First-principles data

Within DFT-r2SCAN, Y3Ni2Ag (P4/mmm, tetragonal) is found to have a density of states at the Fermi energy of 0.69 per eV per atom.

Within DFT-r2SCAN, TiCoIrZn (F-43m) is found to have an absolute local spin moment on Co including SOC of 1.16 μ_B.

TaTe5 (Cmcm, orthorhombic) was studied in r2SCAN+rVV10, where its modulus of elasticity in shear equals 12.0 GPa, its Young modulus equals 30.6 GPa, its lateral contraction ratio ν equals 0.27, its crystal density equals 7.19 g/cm^3, its B equals 19.1 GPa and its universal anisotropic index equals 6.3.

Y4SbSe2 (Cmcm, orthorhombic) was studied in r2SCAN+rVV10, where its 4p-projected electron count per Se site in the occupied bands equals 4.5 and its barycentre of the filled part of the Se 4p band referenced to the Fermi energy equals -5.11 eV.

Y2Ni15Ir2 (R-3m, rhombohedral) was studied in r2SCAN + spin-orbit coupling, where its magnetic anisotropy energy density equals -3.75 MJ/m³, its MCA energy equals -0.33 meV per magnetic atom and its spin magnetization equals 0.46 T.

MgPd2Si2 (Fmmm, orthorhombic) was studied in DFT-r2SCAN, where its wavelength of the dip in R(λ) equals 740 nm and its reflectivity at the dip equals 59 %.

La4Ir2Se (R-3m, rhombohedral) was studied in r2SCAN+rVV10, where its bulk modulus K equals 45 GPa.

TaMnIrPt (Pmmm) was studied in DFT-r2SCAN, where its magnetic moment equals 0.72 Bohr magnetons per atom.

In2SnBi2 (C2/m, monoclinic) was studied in r2SCAN+rVV10, where its 5s-projected electron count per In site in the occupied bands equals 1.5, its barycentre of the filled part of the In 5s band referenced to the Fermi energy equals -4.58 eV, its 5p-projected electron count per In site in the occupied bands equals 1.6, its 5s-projected electron count per Sn site in the occupied bands equals 1.7, its barycentre of the filled part of the Sn 5s band referenced to the Fermi energy equals -6.56 eV and its 5p-projected electron count per Sn site in the occupied bands equals 2.3.

Within DFT-r2SCAN, Mg2Cu6Ga5 (Pm-3) is found to have a 3d-projected electron count per Cu site in the occupied bands of 9.7, a barycentre of the filled part of the Cu 3d band referenced to the Fermi energy of -3.63 eV, a 4s-projected electron count per Ga site in the occupied bands of 1.3, a barycentre of the filled part of the Ga 4s band referenced to the Fermi energy of -6.80 eV, a 4p-projected electron count per Ga site in the occupied bands of 2.7 and a barycentre of the filled part of the Ga 4p band referenced to the Fermi energy of -3.87 eV.

Within DFT-r2SCAN, Ti5Nb (Amm2, orthorhombic) is found to have an average volume per atom of 17.6 Å³/atom.

FrAgPaS3 (Cmcm, orthorhombic) was studied in r2SCAN+rVV10, where its band center ε_3p − E_VBM of occupied S states equals -3.62 eV.

Mg2NiIrAs2 (Ibam, orthorhombic) was studied in DFT-r2SCAN, where its formation enthalpy equals -0.45 eV/atom.

ScZr2Ru (P4mm, tetragonal) was studied in DFT-r2SCAN, where its ε″ (interband, 0.5 eV) equals 42, its ε″ (interband, 0.75 eV) equals 75, its ε″ (interband, 1 eV) equals 51, its ε″ (interband, 1.25 eV) equals 39, its ε″ (interband, 1.5 eV) equals 30 and its ε″ (interband, 2 eV) equals 17.

MgAgZn2 (P4mm) was studied in DFT-r2SCAN, where its dNN(Zn–Zn) equals 2.63 Å, its Ag–Zn nearest-neighbor distance equals 2.73 Å and its Mg–Zn nearest-neighbor distance equals 2.84 Å.

CaRu2GeAs (I4mm) was studied in DFT-r2SCAN, where its average volume per atom equals 18.0 Å³/atom.